Computed values

NaPd$_4$Sr (space group Cmmm), (001)-oriented surface by DFT-LDA → surface energy σ 1.26 J/m²
AgBeCuI$_4$ (space group I$\bar{4}$) by r²SCAN → atomic volume 31.5 Å³ per atom
vacancy-ordered double perovskite cesium hexabromoplatinate (space group Fm$\bar{3}$m) by r2SCAN+rVV10 → atomic volume 33.0 Å³ per atom
ZrTe2Se (space group P21/m) by rev-vdW-DF2 → density ρ 6.41 g/cm^3, energy above the convex hull of competing phases 43 meV per atom, N(E$_F$) 0.26 per eV per atom
P$_2$PdRuZr$_2$ (space group P2$_1$/m) by r²SCAN → magnetic moment per atom 0.00 μB/atom
S$_4$TaTi (space group C2/m) by r2SCAN+rVV10 → atomic volume 19.4 Å³ per atom
ω-hafnium by r²SCAN → computed energy gap 0.00 eV; vs expt.: Hf (phase not stated): band gap = 0 eV (a metal, no gap)
AlBaGe (space group P$\bar{6}$m2), (10$\bar{1}$1)-oriented surface by PET-MAD (on structures that it relaxed, not DFT) → activation energy for dissociative chemisorption of NH$_3$(g) (ML potential energies and geometries) 0.27 eV, energy barrier for NH$_3$(ads) dissociation from a machine learning force field (MLFF), with structures optimised by the same model 0.96 eV
Mo2S3 (space group P21/m) by r²SCAN → heat of formation -0.82 eV atom⁻¹; vs expt.: formation enthalpy = -410.2 kJ/mol (298 K)
Si: silicon with 1 B, 1 O and 1 H added, and 2 Si removed, structure 5234a8 by PBEsol → net change in energy since the start 0.00 eV
BiN$_2$Th$_2$ (space group I4/mmm) by HSE → magnetic moment per atom 0.00 μB/atom
boron trichloride (BCl$_3$) (space group P6$_3$/m) by r²SCAN → density ρ 1.75 g/cm^3, energy above the convex hull of competing phases -427 meV per atom, E$_{coh}$ per atom 3.64 eV atom⁻¹; vs expt.: BCl3 (hexagonal, P63): density = 1.8 g/cm³ (calculated from crystal structure)